First-principles data

- zincblende GeSi, W_Ge center, ordered model, neutral, 2 unpaired electrons: HSE06 hybrid DFT (remark: from a small supercell, whose images affect the defect strongly) distance from W to Si (the 4 nearest Si) 2.44 Å, stretching force constant between W and Si (the 4 nearest Si) 10.4 eV/Å²